Computed values

HSE06, with r²SCAN's spin-orbit correction gives Ba2YInTe5 [#36] a calculated absorber energy bandgap (E_g) in the photodiode of 1.17 eV.